Pd5Au2Te in I4/mmm
functional: r2SCAN meta-GGA
near-Fermi-level density of states (DOS, window half-width ≈ 0.2 eV): 0.601 states/eV per atom

Ta2V3Mo in R-3m, rhombohedral
functional: PET-OMAD-S (machine-learned potential)
B0: 194 GPa

NbMoGe4 in C2/m, (100) surface, 12.5 Å film
functional: PET-MAD-S 1.6 (machine-learned potential)
specific surface energy: 1.28 J/m2

kesterite CuAgZnSnS4
functional: DFT-LDA
remark: doubtful: it includes the strain energy of another functional's geometry
ΔE_mix vs. I-42m Cu2ZnSnS4 and I-42m Ag2ZnSnS4: 0.388 meV/atom

Cu3NbSe3Te in R3m, rhombohedral, Sb on the Te site (Sb_Te), site fraction 1/4
functional: SG4
calculated largest spacing between adjacent energy levels near the Fermi level: 0.964 eV
calculated electronic gap between occupied and empty levels: 0.000 eV

Ni2AuSn4 in R-3m
functional: r2SCAN+SOC
near-Fermi-level density of states (DOS, window half-width ≈ 0.4 eV): 0.345 states/eV per atom

BiIn3Sb2Te9 in P1, triclinic, neutral Bi antisite on the In site (Bi_In) (site 1 of 3), relative to the pure elements, supercell of 30 atoms
functional: OFR2
remark: doubtful: it includes the strain energy of another functional's geometry
formation energy: 0.26 eV

Ni5Si in P-62m, (10-10) surface, 11.0 Å film
functional: GGA-PBEsol
workfunction: 4.74 eV

RbCl2F in P4/mmm, neutral F vacancy, 32-atom cell
functional: DD-RSH-CAM
calculated largest spacing between adjacent energy levels near the Fermi level: 4.826 eV
calculated electronic gap between occupied and empty levels: 4.826 eV
total spin moment per cell: 1 μB
highest spin moment of any atom: 0.542 μB

Mn2FePt3Ni6 in P4/mmm, tetragonal, Cu on the Ni site (Cu_Ni) (next to 4 Mn, 4 Ni and 4 Pt), site fraction 1/24
functional: SOGGA
near-Fermi-level density of states (DOS, window half-width ≈ 0.4 eV): 0.909 states/eV per atom
spin polarisation of the electronic states near the Fermi level: -6.95 %
total spin moment per cell: 57.55 μB
highest spin moment of any atom: 3.397 μB

FeBiO4 in Cmmm, orthorhombic, neutral H interstitial (H_i), simulation box of 24 atoms
functional: r2SCAN meta-GGA
near-Fermi-level density of states (DOS, window half-width ≈ 0.4 eV): 0.099 states/eV per atom
spin polarisation of the electronic states near the Fermi level: -66.60 %
total spin moment per cell: 19.2 μB
highest spin moment of any atom: 4.024 μB

VSn(10-11) slab in P6/mmm, hexagonal, 7.6 Å thick layer
functional: r2SCAN meta-GGA
specific surface energy: 1.75 J/m2

TaB2(100) slab in I4_1/amd, tetragonal, 6.4 Å thick layer
functional: HSE06 hybrid DFT
remark: doubtful: it includes the strain energy of another functional's geometry
specific surface energy: 2.61 J/m2

1T-SnS2, Co on the Sn site (Co_Sn), site fraction 1/9
functional: HSE06 hybrid DFT
remark: doubtful: it includes the strain energy of another functional's geometry
substitutional energy: 1.51 eV

GeS2 in P42/nmc, Te substituting for S, 1 in 16
functional: LDA+SOC
remark: doubtful: it includes the strain energy of another functional's geometry
substitutional energy: 0.97 eV

CaLa3Fe4O12 in Pm, monoclinic
functional: DFT-LDA
near-Fermi-level density of states (DOS, window half-width ≈ 0.4 eV): 0.463 states/eV per atom
spin polarisation of the electronic states near the Fermi level: -42.62 %
highest spin moment of any atom: 3.360 μB

GeI2 in P-3m1, trigonal, nanosheet, 4 layers thick
functional: HSE12s
calculated Eg: 2.61 eV

CaY2HfAs4 in P2/m, monoclinic, Ta on the Hf site (Ta_Hf), site fraction 1/4
functional: vdW-DF2
near-Fermi-level density of states (DOS, window half-width ≈ 0.4 eV): 0.190 states/eV per atom

LiAuP2 in Cc, monoclinic, neutral Li antisite on the P site (Li_P) (5-fold site), simulation box of 32 atoms
functional: HSE06 hybrid DFT
calculated largest spacing between adjacent energy levels near the Fermi level: 0.569 eV
calculated electronic gap between occupied and empty levels: 0.569 eV

ordered BiOCl0.5Br0.5, neutral vacant Br site (Va_Br) in a sheet, biaxial strain ε∥ = -2%, cell size 24 atoms
functional: HSE06 hybrid DFT
calculated largest spacing between adjacent energy levels near the Fermi level: 3.144 eV
calculated electronic gap between occupied and empty levels: 0.000 eV

Ti2CoAl in Cm, monoclinic, Ta on the Ti site (Ta_Ti) (3-fold site), site fraction 1/18
functional: r2SCAN meta-GGA
near-Fermi-level density of states (DOS, window half-width ≈ 0.4 eV): 0.824 states/eV per atom
spin polarisation of the electronic states near the Fermi level: -8.82 %
total spin moment per cell: 7.163 μB
highest spin moment of any atom: 1.026 μB

SnGe5 in P3m1, trigonal, neutral vacant Ge site (Va_Ge) (site 3 of 10), supercell size: 48 atoms, chemical potential limit: Sn-rich
functional: GGA-PBEsol
remark: doubtful: a label or description may not fit the structure that was computed
formation energy: 1.02 eV

ordered Sc0.4Al0.6N in Imm2, orthorhombic, C on the N site (C_N) (next to 4 Al), site fraction 1/25
functional: HSE06 hybrid DFT
calculated electronic gap between occupied and empty levels: 1.666 eV
total spin moment per cell: 1 μB
highest spin moment of any atom: 0.321 μB

Ti3Ga5 in Pmmm, orthorhombic
functional: r2SCAN-L
near-Fermi-level density of states (DOS, window half-width ≈ 0.4 eV): 0.510 states/eV per atom